fourth transition state in the aqueous cleavage of the Si-O bond of Si(OSiH3)F2-OSiH3 (a cluster model of SiO2) by acid hydrolysis with H3O⁺, 6 further explicit waters, etchant at 1 mol/L, associative path; at this point: Si-O breaks / B3LYP-D4/C-PCM / Si–O(leaving group) distance 2.290 Å / abs(ν_imag) 136 cm⁻¹
first intermediate (IM1) of the aqueous SiF3-OSiH3 + HF reaction (Si–O cleavage, SiO2 cluster model), 2 further explicit waters, etchant at 1 mol/L, associative path; at this point: adduct / B3LYP-D4/C-PCM / Si–O(leaving group) distance 1.678 Å
SiF3-OSi(OH)3 SiO2 cluster at the third intermediate of aqueous F⁻ cleavage of its Si-O bond, 2 further explicit waters, etchant at 1 mol/L, associative path; at this point: adduct / B3LYP-D4/C-PCM / Si–O(leaving group) distance 2.273 Å